Calculations on C on the N site in β-Si3N4 (P63/m) (N site at 2c on the 3-fold axis, defect charge +1, off-site C) with r2SCAN yield a distance from C to N (the nearest N among the neighbors of C and of its starting site) of 1.74 Å, a stretching force constant between C and N (the nearest N among the neighbors of C and of its starting site) of 0.0 eV/Å², a distance from C to Si (the 3 nearest Si among the neighbors of C and of its starting site) of 1.90 Å and a stretching force constant between C and Si (the 3 nearest Si among the neighbors of C and of its starting site) of 11.0 eV/Å².